crystal & symmetry & functional & phonon-limited mean free path of electrons at 300 K [nm] & phonon-limited resistivity at 300 K [μΩ cm] \\
\hline
Y$_{3}$MnNi$_{8}$ & R3m & phonons alone in PBEsol, with the spins held in order, at 300 K & 6.7 & 34.00 \\
Mn3Co8Si5 & Pm-3m & phonons alone in PBEsol, with the spins held in order, at 300 K & 12.9 & 16.73 \\
Hf2MnCo5B2 & P4/mbm & phonons alone in PBEsol, with the spins held in order, at 300 K & 13.2 & 21.13 \\
Fe$_{4}$GaAl$_{3}$ & Pmmm & phonons alone in PBEsol, with the spins held in order, at 300 K & 4.8 & 45.38 \\